V5Mn2Zn3 [Pmma] by DFT-r2SCAN → average volume per atom 14 Å³/atom
SrCaAu2As2 [No. 58] by r2SCAN+rVV10 → ρ 8.02 g/cm^3, electronic DOS g(EF) 0.031 per eV per atom
Li4MgMnN4 [I-42m] by r2SCANh → calculated minimum direct energy gap 1.36 eV, ρ 2.83 g/cm^3, energy above the convex hull of competing phases 268 meV atom⁻¹
Cs2Au2Hg [No. 139] by DFT-r2SCAN → calculated band gap 0.8 eV
Mn2Al [No. 139] by DFT-r2SCAN → magnetization M 0.0 μB/atom
Mn9Ir4Pd7 [No. 83] by DFT-r2SCAN → average volume per atom 14 Å³/atom
HfSi2N4 [No. 15] by DFT-r2SCAN → average volume per atom 11 Å³/atom
AgAuCF6 [P1] by r2SCAN+rVV10 → magnetization M 0.0 μB/atom
chalcopyrite CuGaS2 [I-42d] by DFT-HSE06 → calculated minimum direct energy gap 2.15 eV, calculated band-gap energy (incl. SOC) 2.14 eV [measured: band gap = 2.38 eV (chalcopyrite, 298 K), band gap = 2.33 eV]
Sr3PtTe4 [No. 129] by DFT-r2SCAN → average volume per atom 35 Å³/atom
Sc2ZrTc [No. 63] by DFT-r2SCAN → rigidity modulus 37 GPa, elastic modulus 98 GPa
(001)-oriented BaNiSi2O6 surface [No. 139], no spin by DFT-PBEsol (remark: may be polar) → γ_surf 1.4 J m-2
Li2Mn(CO3)2(O2) [No. 2] by r2SCAN+U → B0 57 GPa
Sc2GaB2 [No. 12] by DFT-r2SCAN → magnetization M 0.0 μB/atom
YFe [No. 62] by DFT-PBEsol → average volume per atom 20 Å³/atom
Hf3InN [Cmcm] by DFT-r2SCAN → magnetization M 0.0 μB/atom
WMo2N [No. 2] by DFT-r2SCAN → average volume per atom 13 Å³/atom
GeSi2Te5 [P21/c] by r2SCAN+rVV10 → E_f -0.1 eV atom⁻¹
LiZnCo4Mo2N8 [No. 111] by DFT-r2SCAN → B0 141 GPa
Cu6CoMo4O16 [No. 216] by r2SCAN+U (remark: the magnetic order is undecided) → magnetization M 0.1 μB/atom
PaSc3Ir3PtSb3Te [No. 160] by DFT-r2SCAN (remark: with spin-orbit coupling) → energy above the convex hull of competing phases 55 meV atom⁻¹
BiGaZrO5 [No. 14] by the learned potential PET-MAD, at its own relaxed structure and not DFT's → volume V after geometry optimisation with a machine-learned force field 14.00 Å³/atom, formation energy from a machine learning potential at its own optimized geometries -2.357 eV atom⁻¹, ΔE_MLIP vs. competing phases (all phases MLIP-relaxed) 115 meV atom⁻¹
HfNbO4 [No. 109] by DFT-PBEsol → rigidity modulus 87 GPa, elastic modulus 232 GPa
FeCo2B [Pnma], (210) surface by DFT-r2SCAN → γ_surf 2.7 J m-2